DFT results

| compound | symmetry | method | result |
|---|---|---|---|
| thortveitite-type Mn2P2O7 | - | r²SCAN+U | shear modulus 53 GPa; E 139 GPa |
| Ba2Cd2(PO4)2(TeO3) | P21/c | DFT (r2SCAN) | heat of formation -2.3 eV per atom |